Formula & Space group & Case & Theory & Electron mass in HSE06, in the lightest direction [mₑ] & Electron mass in HSE06, in the heaviest direction [mₑ] & Assured density-of-states mass of the electrons in HSE06 [mₑ] & Complexity factor of the electrons in HSE06 & Assured complexity factor of the electrons in HSE06 & Least vertical distance from the electrons' band to the next, near its edge, in HSE06 [eV] \\
\hline
Sr3Ga2O6 & R3 & carriers: electrons & HSE06 & 0.41 & 0.42 & 0.41 & 1 & 1 & 1.89 \\